DFT results

1. extra O atom at an interstitial site near the amorphous HfO$_{2}$/amorphous In$_{3}$GaZn$_{2}$O$_{8}$ interface, 1.0 Å into the amorphous HfO2 from interface 1, bonded to 2 Hf + 1 O + 1 Zn at charge +2, bonded to 1 Hf + 1 In + 1 Zn at charge -2: TASK (remark: one site in one model; the glass itself may hold the carrier; the same calculation in HSE06 missed its lab check) ε(+1/0) − E$_{VBM}$, a-In$_{3}$GaZn$_{2}$O$_{8}$ 0.22 eV, ε(0/-2) − E$_{VBM}$, a-In$_{3}$GaZn$_{2}$O$_{8}$ 0.49 eV